Crystal  Symmetry  System  Theory  Result
CdSe  Fm-3m  -0.75% uniaxial strain along [001]  DFT-PBEsol  mean density of states in a window of roughly ±0.2 eV centred on EF 0.306 states/eV per atom; mean carrier speed at the Fermi energy 4.261 10⁵ m/s; ΔE vs. the undeformed cell 0.421 meV atom⁻¹; uniaxial normal stress (compression negative) -0.782 GPa
AlGa2  No. 139  using the InGa2 cell parameters  r²SCAN+SOC  mean density of states in a window of roughly ±0.2 eV centred on EF 0.398 states/eV per atom
Co2NiCu  No. 11  +3% [100] uniaxial strain  DFT-PBEsol  mean density of states in a window of roughly ±0.2 eV centred on EF 1.082 states/eV per atom; spin polarization P close to the Fermi level -68.52 %; largest on-site spin moment 1.674 μ_B; ΔE vs. the undeformed cell 7.446 meV atom⁻¹; uniaxial normal stress (compression negative) 7.303 GPa
Ba2Pd4Sn3Bi  P-4m2  -  DFT (LDA)  mean density of states in a window of roughly ±0.2 eV centred on EF 0.563 states/eV per atom
AuAlTeSe  P4mm  -  TPSS  mean density of states in a window of roughly ±0.2 eV centred on EF 0.240 states/eV per atom
BaYCrNiO5  P4mm  -  DFT-HSE06  mean density of states in a window of roughly ±0.2 eV centred on EF 0.049 states/eV per atom; spin polarization P close to the Fermi level 80.43 %; largest on-site spin moment 2.800 μ_B
MoSi4C5  No. 160  -  EV93  mean density of states in a window of roughly ±0.2 eV centred on EF 0.136 states/eV per atom
Co4Ga3Pb  R-3m  -  DFT-PBEsol  mean density of states in a window of roughly ±0.2 eV centred on EF 0.676 states/eV per atom; Voigt–Reuss–Hill shear modulus 46.57 GPa; VRH-averaged elastic modulus E 125.9 GPa; elastic stiffness constant C11 275.3 GPa; elastic stiffness constant C12 119.8 GPa; elastic stiffness constant C13 107.2 GPa